| compound | space group | case | observed | method | remark | result |
|---|---|---|---|---|---|---|
| monoclinic OsRuP4 | No. 10 | - | - | PET-MAD-S 1.6 (machine-learned potential) | - | lowest zone-centre optic mode frequency (negative when imaginary) 155.5 cm-1; average lattice thermal conductivity at 300 K 24.12 W/mK; isotropic average of the lattice thermal conductivity tensor at 300 K in the absence of isotopic disorder 24.93 W/mK |
| tetragonal strontium tungstate | - | ε_[110] = -1.5%, uniaxial | unstrained SrWO4 (scheelite, I41/a): refractive index 1.9267 (single crystal, at 435.8 nm, in the basal plane, minimum deviation prism) | GGA-PBEsol | - | lowest zone-centre optic mode frequency (negative when imaginary) 66.78 cm-1; orientationally averaged electronic relative permittivity εr,∞ 3.639; n_avg (long-wavelength limit, mean over directions) 1.908 |
| tetragonal WFe3Si2 | No. 123 | +1.5% uniaxial deformation along [100], cell otherwise fixed | - | GGA-PBEsol | - | lowest zone-centre optic mode frequency (negative when imaginary) 122.4 cm-1 |
| trigonal Zr2PtS4Se2 | No. 156 | - | - | r2SCAN+D3(BJ) | doubtful | lowest zone-centre optic mode frequency (negative when imaginary) 23.85 cm-1 |
| monoclinic CuCdAlS3 | No. 8 | (001) biaxial strain, ε = -1% | - | MACE-MPA-0 (machine-learned potential) | - | lowest zone-centre optic mode frequency (negative when imaginary) 56.67 cm-1 |
| orthorhombic magnesium gallate (MgGa2O4) | No. 63 | at the lattice parameters of MgAl2O4 | unstrained MgGa2O4 (spinel, Fd-3m): refractive index 2 (single crystal, at 300 nm, ellipsometry) | r²SCAN | - | lowest zone-centre optic mode frequency (negative when imaginary) 76.02 cm-1; orientationally averaged electronic relative permittivity εr,∞ 3.634; n_avg (long-wavelength limit, mean over directions) 1.906 |
| tetragonal ZnAl2SnN4 | No. 82 | - | - | GGA-PBEsol | - | lowest zone-centre optic mode frequency (negative when imaginary) 166.9 cm-1; orientationally averaged electronic relative permittivity εr,∞ 5.833; n_avg (long-wavelength limit, mean over directions) 2.415 |
| tetragonal ZrTi2Ru | No. 123 | - | - | PET-OMat-S (machine-learned potential) | - | lowest zone-centre optic mode frequency (negative when imaginary) 134.8 cm-1 |
| tetragonal Sr4PbSe5 | No. 87 | - | - | r²SCAN | - | lowest zone-centre optic mode frequency (negative when imaginary) 18.21 cm-1; orientationally averaged electronic relative permittivity εr,∞ 5.946; n_avg (long-wavelength limit, mean over directions) 2.438; birefringence (ne − no) 0.207 |
| AlB2-type TiB2 | P6/mmm | - | - | DFT-LDA | - | lowest zone-centre optic mode frequency (negative when imaginary) 535.6 cm-1 |
| tetragonal Be2SSe | No. 115 | under 3 GPa | - | r²SCAN | - | lowest zone-centre optic mode frequency (negative when imaginary) 191.6 cm-1 |
| tetragonal Ca4S3Se | No. 123 | under 0.5 GPa | - | r²SCAN | - | lowest zone-centre optic mode frequency (negative when imaginary) 76.93 cm-1; orientationally averaged electronic relative permittivity εr,∞ 4.729; n_avg (long-wavelength limit, mean over directions) 2.175; birefringence (ne − no) -0.003 |